{"formula": "cyclo[CH(SiCl3)CHCHCHCH](ads) → cyclo[CH(SiCl2)CHCHCHCH](ads) + Cl(ads) on the mixed Ru/Si-terminated (110) surface of CsCl-structured RuSi", "xc": "optB88-vdW//rev-vdW-DF2", "remark": "the same calculation in rev-vdW-DF2 missed its lab check; DFT didn't follow the whole path", "activation energy (Ea) relative to the adsorbed reactant state [eV]": 1.49, "Ea,app (from the gas-phase reactant) [eV]": 0.13}
{"formula": "substitutional H_O defect at the (010) 180° domain wall of Pca2_1 HfO2", "case": "with the tetragonal pattern reversed and the polar layers in register, which is locally Pbca, charge +1, defect at (0.25, 0.75, 0.25) of the non-polar parent's cell, 3-fold O site, one defect per 53 Å² of wall", "xc": "HSE06 on r²SCAN+rVV10 geometries", "remark": "not checked against measurements; uncorrected for its images' field, which can attract the wall", "E_bind (defect–wall, positive when attractive) [eV]": 0.000, "magnitude of the defect energy difference between the two domains [eV]": 0.001}
{"formula": "gaseous tris(isopropylcyclopentadienyl)lanthanum (La(iPrCp)3)", "case": "C atom (bonded to 3 C and La; one of 3 alike), isolated molecule", "xc": "r²SCAN ΔSCF on r²SCAN+rVV10 geometries", "remark": "its lab check passed, but lacked some of these elements", "carbon 1s ionisation energy referred to the vacuum level and calibrated against one measured line [eV]": 289.38, "ΔBE(C 1s) vs. gas-phase CH4 (reference C bonded to 4 H) [eV]": -1.47, "initial-state component of the C 1s binding energy shift with respect to C coordinated by 4 H atoms in gaseous CH4 [eV]": 0.50, "final-state contribution to the C 1s core-level shift relative to C bonded to 4 H in gas-phase CH4 [eV]": -1.97}
{"formula": "one added water molecule (whole or as two hydroxyls) in amorphous InGaZnO4 of low density (5.53 g/cm³)", "case": "at a site beside a void where it rests at charge 0 as two hydroxyls, with O bonded to Ga at 1.94 Å, In at 2.27 Å, and O bonded to Zn at 1.94 Å, In at 2.09 Å", "xc": "HSE06 (relaxed in HSE06)", "remark": "a learned potential made the glass; not checked against measurements, and a related check on crystals missed; one site in one model", "E(2 OH) − E(intact molecule) [eV]": -0.52}
{"formula": "product adduct in the gas-phase ligand-exchange reaction of MoBr4 with AlH(CH3)2 to give MoHBr3 and Al(CH3)2Br", "case": "triplet", "xc": "PW6B95-D3(BJ)//ωB97X-D3(BJ)", "remark": "not checked against measurements", "H_rel (298 K, separated reactants as zero) [kJ/mol]": -128.6}
{"formula": "4H-SiC(000-1) with bilayer-height steps and H termination away from the reaction site", "case": "reaction SiH2(g) → SiH2* (addition to dangling bonds; one Si atom bonds to the bare site) at a bare Si atom at a step's edge, a neighbouring Si bears H, 2.62 nm² cell", "xc": "r²SCAN+rVV10", "remark": "this method missed its lab check on barriers; no saddle was found", "Ea (relative to the path's starting point) [eV]": 0.00}
{"formula": "a-Si3N4 slab terminated by NH2 (4.3 nm⁻²) and NH (4.3 nm⁻²)", "case": "reaction CF3COOH → O2CCF3* + H* (opening one of the surface's Si-N bonds), 1.16 nm² cell", "xc": "r²SCAN+rVV10", "remark": "not checked against measurements; its edge-sharing tetrahedra may be unusually reactive; one patch of a glass that a learned potential made; the slab has a lower form", "ΔE, separated reactants → adsorbed products [eV]": -1.53}
{"formula": "Sc substitutional at the Mo site of freestanding single-layer 2H-MoS2", "xc": "DFT-HSE06", "remark": "a lower bound, as the guest's own compounds aren't counted; not checked against measurements", "E_f(q = 0), Mo-rich, μ_Sc = μ(hcp Sc) [eV]": 0.71, "E_f(q = 0), S-rich, μ_Sc = μ(hcp Sc) [eV]": -2.21}